We ran rev-vdW-DF2//r2SCAN+rVV10 on the reaction HfCp(NMe2)3 → Hf(NMe2)3* + C5H5* (HfCp(NMe2)3 = (cyclopentadienyl)tris(dimethylamido)hafnium) on Cu (100), bare (1.01 nm² supercell) (remark: r2SCAN+rVV10 missed its lab check on barriers; a higher saddle may lie on the way; crowded by its periodic images; the adsorbed molecule has a nearly broken bond) and found that its activation barrier (from the adsorbed state) is 0.84 eV.
When the reaction MoOCl4 → MoOCl4* (in which the surface's O-H bond parts) on amorphous HfO2 with 6.7 OH per nm² (1.19 nm² cell) is calculated with r2SCAN+rVV10 (remark: this method missed its lab check on barriers; a structure isn't fully relaxed; its electronic state is in doubt; one patch of a glass that a learned potential made; other bonds change too), the transition-state energy (relative to the separated reactants) is -0.27 eV.
When the reaction NiCp2 → Ni(C5H5)* + C5H5* (NiCp2 = bis(cyclopentadienyl)nickel) on bare TiN(100) (1.16 nm² cell) is calculated with RPBE//r2SCAN+rVV10 (remark: not checked against measurements), the reaction energy (from the separated reactants to the adsorbed products) is -1.09 eV.
When the reaction MoO2(acac)2 → MoO(acac)2* + O* (MoO2(acac)2 = bis(acetylacetonato)dioxomolybdenum) at a full inhibitor layer of butanethiol (bound by BuSH → C4H9S* + ½ H2; 6.1 per nm²), less one molecule per cell, on bare W(110) (1.48 nm² cell) is calculated with rev-vdW-DF2//r2SCAN+rVV10 (remark: not checked against measurements; the inhibitors move aside, over an unknown barrier; the reference layer relaxed to a lower form; the top may be a constrained point on the way into the layer), the transition-state energy (relative to the separated reactants) is 2.74 eV and the shift of the transition-state energy by the inhibitor (inhibited less uninhibited surface, each at its best site) is 8.24 eV.
We ran r2SCAN+rVV10 on the reaction MoF6 → MoF5* + F* on ruthenium (0001) with 100% of its fcc hollows filled by adsorbed H (1.01 nm² supercell) (remark: this method missed its lab check on barriers; the saddle may be that of another motion) and found that its transition-state energy (relative to the separated reactants) is 0.81 eV.
We ran transition-state theory on r2SCAN+rVV10 on the reaction O-[C3H9Si]* + Si(OH)(OtBu)3 → O-Si(OtBu)3* + [C3H9Si]OH (Si(OH)(OtBu)3 = tris(tert-butoxy)(hydroxy)silane) at a full inhibitor layer of (dimethylamino)trimethylsilane (bound by SiMe3(NMe2) + H* → SiC3H9* + C2H7N; 0.7 per nm²) on methyl-terminated amorphous SiO2 with residual OH (2.8 Si-CH3 and 1.4 OH per nm²), a model of SiOCH (10 Pa gas pressure, 1.45 nm² cell) (remark: not checked against measurements; a higher saddle may lie on the way; from a constrained structure, not a true saddle; one patch of a glass that a learned potential made; the slab may have a lower form; with estimated vibrations) and found that its log10 of the net rate per site in s⁻¹, ignoring competing reactions (150 °C) is -32.4, its log10 of the net rate per site in s⁻¹, ignoring competing reactions (250 °C) is -26.9 and its log10 of the net rate per site in s⁻¹, ignoring competing reactions (350 °C) is -23.2.
We ran transition-state theory on optB88-vdW//r2SCAN+rVV10 on the reaction O-H* + MoO2Br2 → O-MoO2Br* + HBr on disordered RuO2 layer on Ru(0001), with 3.8 OH per nm² (a model of ruthenium's native oxide) (1.57 nm² cell, gas at 10 Pa) (remark: not checked against measurements; its electronic state is in doubt; one patch of a glass that a learned potential made; the product isn't quite the equation's) and found that its Arrhenius activation energy of desorption of the gaseous product (250 °C) is 0.56 eV and its log10 of the rate constant of desorption of the gaseous product in s⁻¹ (250 °C) is 9.4.
We ran transition-state theory on r2SCAN+rVV10 on the reaction Si-H* + Hf(OiPr)4 → Si-Hf(OiPr)3* + iPrOH (Hf(OiPr)4 = tetraisopropoxohafnium) on H-passivated Si(100)-2×1 with each dimer atom bonded to one H (10 Pa gas pressure, 2.36 nm² cell) (remark: this method missed its lab check on sticking probabilities; with estimated vibrations) and found that its log10 of the prefactor of the reaction from the adsorbed state in s⁻¹ (250 °C) is 12.9 and its log10 of the rate constant of the reaction from the adsorbed state in s⁻¹ (250 °C) is 2.3.
When bis(cyclopentadienyl)dihydridomolybdenum adsorbed on a full inhibitor layer of acetic acid (bound by AcOH + NH2* → C2H3O2* + NH3; 4.3 per nm²), less one molecule per cell, on a-Si3N4 surface bearing 4.3 NH2 groups and 4.3 NH groups per nm² (1.16 nm² supercell) is calculated with HSE06-D3(BJ)//r2SCAN+rVV10 (remark: not checked against measurements; one patch of a glass that a learned potential made; the slab has a lower form), the molecular adsorption energy (negative if bound) is -0.91 eV.
We ran r2SCAN+rVV10 on the reaction MoF6 → MoF4* + F* + F* at a full inhibitor layer of aniline (bound by aniline → C6H6N* + ½ H2; 2.6 per nm²) on Mo (110), bare (1.54 nm² supercell) (remark: the inhibitors move aside, over an unknown barrier) and found that its Bader charge of the reacting F atom at the transition state is -0.75 e.
When the reaction O-H* + Zr(NMe2)4 → O-Zr(NMe2)3* + HNMe2 (Zr(NMe2)4 = tetrakis(dimethylamido)zirconium) at a full inhibitor layer of butanethiol (bound by BuSH + OH* → C4H9S* + H2O; 3.0 per nm²), less one molecule per cell, on hydroxylated m-ZrO2(-111) with 4.5 bridging OH/nm² (10 Pa gas pressure, 1.33 nm² cell) is calculated with transition-state theory on HSE06-D3(BJ)//r2SCAN+rVV10 (remark: not checked against measurements; an unconfirmed saddle; other bonds change too; with estimated vibrations), the log10 of the net rate per site in s⁻¹, ignoring competing reactions (150 °C) is 4.2, the log10 of the net rate per site in s⁻¹, ignoring competing reactions (250 °C) is 3.2 and the log10 of the net rate per site in s⁻¹, ignoring competing reactions (350 °C) is 1.4.
We ran r2SCAN+rVV10 on a full inhibitor layer of acetic acid (bound by AcOH → C2H3O2* + ½ H2) on clean distorted cubic-phase TaN(100) (1.54 nm² slab cell, inhibitor loading 5.2 molecules/nm²) (remark: its electronic state is in doubt; r2SCAN+rVV10's magnetism here may be an artefact) and found that its work function is 2.17 eV.